DFT results

amorphous multicomponent oxide with In, Ga and Zn cations in a mole ratio of 4:2:3, In atom (bonded to 4 O and 1 H; to 5 O without the defect; 2.06 Å from the defect) at an O vacancy holding one H (charge -1; as H on metal; the missing O was bonded to 2 In and 2 Zn; nearest metals Zn at 1.8 Å, Zn at 1.9 Å, In at 2.1 Å, In at 2.5 Å and Zn at 3.6 Å) by DFT-r2SCAN (remark: not checked against measurements; a learned potential made the glass; it may ionize in a larger cell; metals trap two of the electrons, and in HSE06 such forms are almost never as stable as charge +1; without the cell's charged background, about 0.2 eV higher per unit of positive charge; with the core hole its sign may differ) → initial-state In 1s binding-energy shift (relative to its element's mean in the defect-free film) 0.60 eV, initial-state In 1s binding-energy shift (relative to the same atom without the defect) 0.64 eV